First-principles data

As measured, Mo (bcc, Im-3m) has a mean surface energy of 2.2 J/m². Within MACE-MPA-0 (machine-learned potential), a (110) slab of Mo (11.0 Å film) is found to have a γ_surf of 2.8 J m-2.

Within PBEsol, a (100) slab of SnSiO4 (space group Pmn2_1) (5.9 Å film) is found to have an ionisation energy of 7.5 eV.

Within PBEsol, double perovskite Ca2MgWO6 is found to have an enthalpy of mixing ΔH_mix from the P21/c end members Ca3WO6 and Mg3WO6 of -63.08 meV atom⁻¹.

A (110) slab of VTaC2 (vanadium tantalum carbide) (space group P4/mmm) (8.7 Å film) was studied in PBEsol (remark: doubtful: it includes the strain energy of another functional's geometry), where its γ_surf equals 1.6 J m-2.